## reaction H2* → 2 H* on Si-terminated Mo3Si(110) precovered with 17.7 H per nm², 1.35 nm² cell
harmonic transition-state theory on rev-vdW-DF2 results
remark: this method missed its lab check on clean surfaces' barriers; the layer rearranges into a higher form than its reference, and a lower one may exist; an adsorbed state may be short-lived; the search may have missed a lower arrangement of the layer
log10 of the reverse rate constant in s⁻¹ at 300 °C, per site at unit coverages: 10.9

## Ru(CH2C(CH)CH2)(CO)3* → Ru(CO)3* + CH2C(CH)CH2* on the Al/Ru-terminated RuAl(110) surface
harmonic transition-state theory on RPBE//rev-vdW-DF2 results
remark: the barrier may be far too high, as the path may not begin at the reactant's lowest pose
log10 of the reverse rate constant in s⁻¹ at 300 °C, per site at unit coverages: 8.3

## Ti(CH3CH(CH2)O)* → Ti* + CH3CH(CH2)O* over the Si/Ti-terminated Ti5Si3 (0001) surface
harmonic transition-state theory on optB88-vdW//rev-vdW-DF2 results
remark: the same calculation in rev-vdW-DF2 missed its lab check on barriers; the program warned about an electronic state; the barrier may be too low, as DFT didn't follow the whole path
log10 of the reverse rate constant in s⁻¹ at 300 °C, per site at unit coverages: 4.8

## the reaction SiH2Cl2* → SiHCl2* + H* on Ni-terminated δ-Ni2Si(100) (axes b < a < c) precovered with 2.9 PF3 per nm², 1.05 nm² cell
harmonic transition-state theory on RPBE//rev-vdW-DF2 results
remark: the layer rearranges into a higher form than its reference, and a lower one may exist
log10 of the reverse rate constant in s⁻¹ at 300 °C, per site at unit coverages: 10.4
log10 of the reactive sticking coefficient at 300 °C, neglecting site blocking by the layer: -1.3

## scission of surface-bound Rh(CH3)(PF3)2 into surface-bound Rh(PF3)2 and CH3 on Rh(100)
harmonic transition-state theory on r2SCAN+rVV10//rev-vdW-DF2 results
remark: the same calculation in rev-vdW-DF2 missed its lab check on barriers; a ligand is bound by another atom than usual; the barrier may be far too high, as the path may not begin at the reactant's lowest pose
log10 of the reverse rate constant in s⁻¹ at 300 °C, per site at unit coverages: 7.8

## elementary step HCHO* → HCO* + H* on CH3-covered Ru(0001) with 5.9 preadsorbed CH3 per nm², 1.02 nm² cell
harmonic transition-state theory on RPBE//rev-vdW-DF2 results
remark: an adsorbed state may be short-lived
log10 of the reverse rate constant in s⁻¹ at 300 °C, per site at unit coverages: 5.1

## the reaction H2O* + O* → 2 OH* on Ru/Si-terminated CsCl-type RuSi(110) precovered with 14.4 Si per nm², 0.97 nm² cell
harmonic transition-state theory on r2SCAN+rVV10//rev-vdW-DF2 results
remark: the same calculation in rev-vdW-DF2 missed its lab check on clean surfaces' barriers; the surface itself rearranges; an adsorbed state may be short-lived
log10 of the reverse rate constant in s⁻¹ at 300 °C, per site at unit coverages: 5.7

## Si2H6(ads) → SiH3SiH2(ads) + H(ads) on iPr-amd-precovered (1.3 nm⁻²) Co/Si-terminated CoSi(100), 1.56 nm² cell, iPr-amd: N,N'-diisopropylacetamidinate
harmonic transition-state theory on RPBE//rev-vdW-DF2 results
log10 of the reverse rate constant in s⁻¹ at 300 °C, per site at unit coverages: 4.5
log10 of the reactive sticking coefficient at 300 °C, neglecting site blocking by the layer: -1.8

## *SiH4 → *SiH3 + *H on Mo(321) predosed with iodine to 6.3 atoms nm⁻², 1.11 nm² cell
harmonic transition-state theory on rev-vdW-DF2 results
remark: this method missed its lab check on clean surfaces' barriers
log10 of the reverse rate constant in s⁻¹ at 300 °C, per site at unit coverages: 3.3
log10 of the reactive sticking coefficient at 300 °C, neglecting site blocking by the layer: 0.0

## SiH3CH3* → CH3* + SiH3* on NbSi2(10-12) with Si termination and a N(CH3)2 precoverage of 3.9 per nm², 1.53 nm² cell
harmonic transition-state theory on RPBE//rev-vdW-DF2 results
remark: the surface itself rearranges; the layer rearranges into a higher form than its reference, and a lower one may exist
log10 of the reverse rate constant in s⁻¹ at 300 °C, per site at unit coverages: -4.8
log10 of the reactive sticking coefficient at 300 °C, neglecting site blocking by the layer: -32.6

## the reaction SiBr3N(CH3)2* → SiBr2N(CH3)2* + Br* on Si-terminated HfSi(210) (axes b < c < a)
harmonic transition-state theory on RPBE//rev-vdW-DF2 results
remark: a bond is so stretched that an adsorbate may be little more than its pieces; the saddle is mainly another motion than the bond's breaking
log10 of the reverse rate constant in s⁻¹ at 300 °C, per site at unit coverages: -1.8

## *HCHO → *HCO + *H on Ir(111) predosed with chlorine to 7.8 atoms nm⁻², 1.03 nm² cell
harmonic transition-state theory on optB88-vdW//rev-vdW-DF2 results
remark: the same calculation in rev-vdW-DF2 missed its lab check on clean surfaces' barriers; the layer rearranges into a higher form than its reference, and a lower one may exist; the search may have missed a lower arrangement of the layer
log10 of the reverse rate constant in s⁻¹ at 300 °C, per site at unit coverages: 6.0

## the reaction NiCp2* + O* → Ni(cyclo[CCHCHCHCH])(Cp)* + OH* on Ni(111)
harmonic transition-state theory on optB88-vdW//rev-vdW-DF2 results
remark: the same calculation in rev-vdW-DF2 missed its lab check on barriers; an adsorbate's ring lies on the surface, and has nearly left its metal
log10 of the reverse rate constant in s⁻¹ at 300 °C, per site at unit coverages: -9.7

## I2(a) → 2 I(a) step on a Ni2Al3(10-11) slab with Al termination
harmonic transition-state theory on optB88-vdW//rev-vdW-DF2 results
remark: the same calculation in rev-vdW-DF2 missed its lab check on barriers; no saddle, as the path falls straight to the products; a reactant or product has no intact minimum
log10 of the reverse rate constant in s⁻¹ at 300 °C, per site at unit coverages: -11.9

## reaction AlH(CH3)2* → AlH(CH3)* + CH3* on Al/Sc-terminated Al3Sc(111) precovered with 2.5 Me-amd per nm², 2.03 nm² cell, Me-amd: N,N'-dimethylacetamidinate
harmonic transition-state theory on RPBE//rev-vdW-DF2 results
remark: the barrier may be too high, as the path starts above the reactants' lowest state; the surface itself rearranges; the layer rearranges into a higher form than its reference, and a lower one may exist
log10 of the reverse rate constant in s⁻¹ at 300 °C, per site at unit coverages: 6.9
log10 of the reactive sticking coefficient at 300 °C, neglecting site blocking by the layer: -9.9

## elementary step Mo(NH3)I4* → Mo(NH2)I4* + H* on β-Mo2N(001) (Mo/N termination)
harmonic transition-state theory on r2SCAN+rVV10//rev-vdW-DF2 results
remark: the same calculation in rev-vdW-DF2 missed its lab check on barriers; close to its periodic image, so may depend on the cell's size; may include the slab's own magnetism; only an estimate, as no saddle converged; a reactant or product has no intact minimum
log10 of the reverse rate constant in s⁻¹ at 300 °C, per site at unit coverages: -1.7

## reaction Si3H8* → SiH3SiH2* + SiH3* on Si-terminated IrSi(011) (axes b < a < c) precovered with 5.1 F per nm², 1.57 nm² cell
harmonic transition-state theory on r2SCAN+rVV10//rev-vdW-DF2 results
remark: the same calculation in rev-vdW-DF2 missed its lab check on clean surfaces' barriers; a bond is so stretched that an adsorbate may be little more than its pieces; the surface itself rearranges; only an estimate, as no saddle converged; further bonds break past the saddle
log10 of the reverse rate constant in s⁻¹ at 300 °C, per site at unit coverages: -16.4

## NiCl2(ads) → NiCl(ads) + Cl(ads) on NiSi2(111) (Si termination, I precoverage 6.1 nm⁻²), 1.15 nm² cell
harmonic transition-state theory on rev-vdW-DF2 results
remark: this method missed its lab check on clean surfaces' barriers; an adsorbed state may be short-lived; further bonds break past the saddle
log10 of the reverse rate constant in s⁻¹ at 300 °C, per site at unit coverages: 9.1

## reaction Cu(cyclo[CH2CH2CHCHCH2CHCHCH])(hfac)* → Cu(hfac)* + cyclo[CH2CH2CHCHCH2CHCHCH]* on Al/Cu-terminated η2-CuAl(001) (axes b < c < a), hfac: hexafluoroacetylacetonate
harmonic transition-state theory on RPBE//rev-vdW-DF2 results
remark: no saddle, and the path may rise further
log10 of the reverse rate constant in s⁻¹ at 300 °C, per site at unit coverages: 11.3

## the reaction SiH4* → SiH3* + H* on Co/Si-terminated CoSi2(110)
harmonic transition-state theory on rev-vdW-DF2 results
remark: this method missed its lab check on barriers; it probably has a faster way to split; no saddle, as the path falls straight to the products; a reactant or product has no intact minimum
log10 of the reverse rate constant in s⁻¹ at 300 °C, per site at unit coverages: 5.6

## decomposition of adsorbed Ni(cyclo[CCHCHCHCH])(CH2CHCH2) to adsorbed Ni(CH2CHCH2) and adsorbed cyclo[CCHCHCHCH] on the aluminum-terminated (100) surface of NiAl
harmonic transition-state theory on RPBE//rev-vdW-DF2 results
remark: the saddle has no imaginary mode on a rigid slab; close to its periodic image, so may depend on the cell's size
log10 of the reverse rate constant in s⁻¹ at 300 °C, per site at unit coverages: 3.6

## SiH2I2* → SiHI2* + H* on Ni/Si-terminated NiSi(111) with 1.9 Me-amd per nm², 1.54 nm² cell, Me-amd: N,N'-dimethylacetamidinate
harmonic transition-state theory on r2SCAN+rVV10//rev-vdW-DF2 results
remark: the same calculation in rev-vdW-DF2 missed its lab check on clean surfaces' barriers; the layer rearranges into a higher form than its reference, and a lower one may exist; the search may have missed a lower arrangement of the layer; getting through the layer probably has a higher barrier; only an estimate, as no saddle converged
log10 of the reverse rate constant in s⁻¹ at 300 °C, per site at unit coverages: 0.5
log10 of the reactive sticking coefficient at 300 °C, neglecting site blocking by the layer: 0.0

## surface reaction Zn(C2H5)Cl_ads → Zn(C2H5)_ads + Cl_ads on single-crystal Co(0001)
harmonic transition-state theory on RPBE//rev-vdW-DF2 results
remark: no saddle, as the path falls straight to the products; a reactant or product has no intact minimum
log10 of the reverse rate constant in s⁻¹ at 300 °C, per site at unit coverages: 0.9

## reaction SiH3CH3* → CH3* + SiH3* on Si-terminated tetragonal MoSi2(112) precovered with 6.5 CH3 per nm², 1.24 nm² cell
harmonic transition-state theory on r2SCAN+rVV10//rev-vdW-DF2 results
remark: the same calculation in rev-vdW-DF2 missed its lab check on clean surfaces' barriers; the surface itself rearranges; the layer rearranges into a higher form than its reference, and a lower one may exist; the layer has a lower arrangement that the search missed; the barrier may be far too high, as the path may not begin at the reactant's lowest pose; counts from the reactant's rearranged layer; the top may be too high, as its layer is in a higher form than the reactant's; may include a further rebuilding of the surface
log10 of the reverse rate constant in s⁻¹ at 300 °C, per site at unit coverages: -7.3

## SiH2Cl2* → SiH2Cl* + Cl* step on Si-terminated TaSi2(10-12) at a N(CH3)2 precoverage of 3.9 nm⁻², 1.53 nm² cell
harmonic transition-state theory on r2SCAN+rVV10//rev-vdW-DF2 results
remark: the same calculation in rev-vdW-DF2 missed its lab check on clean surfaces' barriers; the layer rearranges into a higher form than its reference, and a lower one may exist; further bonds break past the saddle
log10 of the reverse rate constant in s⁻¹ at 300 °C, per site at unit coverages: -0.1
log10 of the reactive sticking coefficient at 300 °C, neglecting site blocking by the layer: -9.5

## scission of surface-bound COH into surface-bound OH and a carbon adatom on the Al/Co termination of CoAl(110)
harmonic transition-state theory on optB88-vdW//rev-vdW-DF2 results
remark: the same calculation in rev-vdW-DF2 missed its lab check on barriers
log10 of the reverse rate constant in s⁻¹ at 300 °C, per site at unit coverages: 1.6

## reaction HN(CH3)2* → N(CH3)2* + H* on Al-terminated γ-TiAl(110) precovered with 8.8 C per nm², 1.37 nm² cell
harmonic transition-state theory on rev-vdW-DF2 results
remark: this method missed its lab check on clean surfaces' barriers; the surface itself rearranges; the layer rearranges into a lower form than its reference; an adsorbed state may be short-lived; the layer has a lower arrangement that the search missed; counts from the reactant's rearranged layer; may include a further rebuilding of the surface; the layer is metastable
log10 of the reverse rate constant in s⁻¹ at 300 °C, per site at unit coverages: 2.4

## reaction WH2Cp2* + O* → WH2(Cp)* + cyclo[CH(O)CHCHCHCH]* on W(110)
harmonic transition-state theory on RPBE//rev-vdW-DF2 results
remark: the saddle is only one stage's, and another may be higher; a lower path, on which other bonds change too, may exist; DFT didn't follow the whole path
log10 of the reverse rate constant in s⁻¹ at 300 °C, per site at unit coverages: 1.0

## the reaction SiI3OCH(CH3)2* → CH3CH(CH3)O* + SiI3* on Si/Ti-terminated C54-TiSi2(131) (axes a < b < c)
harmonic transition-state theory on rev-vdW-DF2 results
remark: this method missed its lab check on barriers; it probably has a faster way to split
log10 of the reverse rate constant in s⁻¹ at 300 °C, per site at unit coverages: 0.0
log10 of the reaction probability per incident gas molecule at 300 °C: 0.0

## Cl elimination from adsorbed SiCl3OCH3 to adsorbed SiCl2OCH3 on Si-terminated ZrSi2(021) (lattice axes c < a < b)
harmonic transition-state theory on rev-vdW-DF2 results
remark: this method missed its lab check on barriers; the saddle is mainly another motion than the bond's breaking
log10 of the reverse rate constant in s⁻¹ at 300 °C, per site at unit coverages: -5.7
log10 of the reaction probability per incident gas molecule at 300 °C: -3.6

## the reaction Mo(PF3)* → Mo* + PF3* on Si-terminated Mo5Si3(110)
harmonic transition-state theory on r2SCAN+rVV10//rev-vdW-DF2 results
remark: the same calculation in rev-vdW-DF2 missed its lab check on barriers
log10 of the reverse rate constant in s⁻¹ at 300 °C, per site at unit coverages: 4.6

## Ta(NH)I4(a) + H(a) → Ta(NH)I3(a) + HI(a) on an ε-TaN(10-11) slab terminated by N atoms
harmonic transition-state theory on rev-vdW-DF2 results
remark: this method missed its lab check on barriers; a pose with a barely broken bond is lower; a much lower path may exist
log10 of the reverse rate constant in s⁻¹ at 300 °C, per site at unit coverages: 6.6